Simulation summary

HSE06 on r²SCAN geometries predicts that an In atom (neighbours O at 2.06, 2.07, 2.11 and 2.38 Å; H at 1.99 Å; nearest metal Zn at 3.21 Å; 1.99 Å from the defect) at interstitial H (charge -1; as H on metal; nearest metals In at 2.0 Å, In at 2.0 Å, Zn at 2.4 Å, Zn at 2.9 Å and In at 3.1 Å) in low-density a-InGaZnO4 (ρ = 5.53 g/cm³) (remark: such values missed their lab check, which had only other elements; a learned potential made the glass; usually not the lowest form at this charge) has a ¹¹⁵In C_Q of -272 MHz and an electric field gradient asymmetry parameter of 0.72.
DFT (PBEsol) predicts that antisite disorder in Ru2Si (space group #62) (long-range order parameter 0.74, where 1 is ordered and 0 random) has a density of states at the Fermi level of 0.68 states/(eV atom) and a ΔE per atom with respect to the ideal crystal of 0.104 eV/atom.
DFT (r2SCAN) predicts that a free-standing 1.21 nm diameter [100] nanowire of NiSi2 (space group Fm-3m) (48 atoms per repeat, as Ni16Si32) (remark: not checked against measurements) has an energy per atom relative to the bulk crystal at 0 K of 0.407 eV/atom and an excess energy normalized by the nominal surface area at 0 K of 1.52 J/m².
ωB97X-D3(BJ) gives the gas-phase TS connecting the reactants CH3C(O)OH and Si(OCH3)(OSiH3)3 with the products Si(OH)(OSiH3)3 and CH3OC(CH3)O (singlet path; second reactant: a molecular model of a methoxy group; surface modeled: silica) a distance between the C and O atoms of the bond being made of 2.11 Å and a Mayer bond order of the developing carbon–oxygen bond of 0.34.
r²SCAN+rVV10 gives substitutional Er on the Li site at the 180° (11-20) domain wall of LiNbO3 (R3c) (the Y wall, charge +2, defect at (0.25, 0.25, 0.25) of the non-polar parent's rhombohedral cell, one defect per 82 Å² of wall) (remark: not checked against measurements; uncorrected for its images' field, which can attract the wall) a defect-to-DW binding energy (positive means attraction) of 0.034 eV and an unsigned energy difference of the defect between the two domains of 0.000 eV.
rev-vdW-DF2//r²SCAN+rVV10 gives SiMe3(NMe2) adsorbed on α-quartz SiO2(0001) with 9.7 geminal silanols per nm² (coverage 0.70 per nm², intact) (remark: the same calculation in r2SCAN+rVV10 missed its lab check) a binding energy to the surface (negative if bound) of -0.76 eV.
r²SCAN+rVV10 predicts that polar orthorhombic Hf0.5Zr0.5O2 whose cation sites are 6.25% Gd and 3.12% Ce, with 1.56% of the O sites vacant to compensate (stress-free, one quasi-random Zr15Hf14Gd2CeO63 cell, uniform polarization reversal with the polar and spacer layers swapping roles) (remark: this method missed its lab check; real films switch at far lower fields) has an E_c (intrinsic, max. path slope, forward) of 10.1 MV/cm and an intrinsic coercive field from max. dE/dP along the path, backward switching of 6.8 MV/cm.
HSE06 on r²SCAN geometries predicts that Al_i in a-SiCN:H ([H] = 39 at.%) (charge +2, Fermi level at mid-gap, mean over cells' lowest sites) (remark: not checked against measurements; the glass is a bond-switching model; charge or spin leaves the guest in some cells; an electronic state is unsure; the glass settled further in some cells) has a solution energy relative to an isolated Al atom of -0.65 eV.